First-principles data

Compound & Space group & Case & Functional & Remark & Result & lab value \\
\hline
TiMo2N3 & P-3m1 & +6.75% shear strain between [0001] and [11-20] & DFT-PBE & - & density of states N(E) averaged over approximately E_F ± 0.4 eV 0.415 states/eV per atom; strain energy 35.68 meV atom⁻¹; shear stress 16.77 GPa & - \\
Co2AgCu2 & R-3m & +2.4% biaxial strain in the (0001) plane & PET-OMat-S (machine-learned potential) & - & volume 13 Å³ per atom & - \\
tetragonal titanium(IV) oxide & P4₂/nmc, no. 137 & at 8 GPa & GFN1-xTB (tight binding) & doubtful: it relaxed to a cell whose proportions differ from the given one's by over 8% & directionally averaged hole effective mass (harmonic mean) 1.875 m₀ & TiO2 (anatase, I41/amd) at ambient pressure: hole mass 0.8 m_e (298 K) \\
orthorhombic BST 50/50 & Imm2, no. 44 & - & MACE-MPA-0 (machine-learned potential) & - & volume 13 Å³ per atom & - \\